Calculated properties

compound; space group; system; theory; remark; result
orthorhombic MnW3B4; Pmm2; -; r2SCAN; -; formation energy -0.4 eV per atom
orthorhombic perovskite ScNdO3; -; -; r2SCAN; -; formation energy -3.8 eV per atom
monoclinic Fe3Mn7; P21; -; r2SCAN; -; "theoretical density 6.80 g/cm3; E_hull (compound itself excluded from the hull) 94 meV per atom; atomisation energy per atom 3.57 eV per atom; DOS at the Fermi level 0.71 per eV per atom"
TiPtSi; Pnma; -; r2SCAN; -; incompressibility 204 GPa
Ag3BiSe3; R3c; -; r²SCAN+rVV10; -; atomic volume 24 Å3/atom
tetragonal Au3Cu2; I4/mmm; -; r2SCAN; -; incompressibility 155 GPa
Ba6Ge2O; P21/c; interstitial Cl; a hydrogen-like model (on r²SCAN's band mass); a hydrogen-like estimate; "donor energy level below the bottom of the conduction band 0.01 eV; deepest defect level measured from the nearest band edge 0.01 eV"
tetragonal Rh3Ti4; I4/mmm; neutral Rh monovacancy, Rh-rich; r2SCAN; -; E_form 1.9 eV
hexagonal Bi3CuZr5; P63/mcm; -; r2SCAN; -; "shear modulus 63 GPa; Young's modulus E 159 GPa"
perovskite CrInO3; -; -; r²SCAN+rVV10; -; formation energy -2.2 eV per atom
tetragonal SnBeAg2S4; I-42m; -; r²SCAN+rVV10; -; magnetic moment per atom 0.0 μB per atom
NaPt4Si4; I422; (110) surface; r2SCAN; -; surface energy σ 1.1 J/m²
Fe5B3; I4/mcm; -; r2SCAN; -; atomic volume 9 Å3/atom
monoclinic ordered CuAlSe1.5S0.5; C2; As at the Se position; the study of a defect (r²SCAN, against HSE06's band edges); -; defect formation energy E_f (E_F at midgap, most favorable chemical potentials) 0.56 eV
tetragonal AlFe7; I4/mmm; -; r2SCAN; -; calculated band gap E_g 0.0 eV
trigonal Ta15Zn32SbO72; P3; -; HSE06; -; bandgap calculated with spin–orbit coupling (SOC) 4.74 eV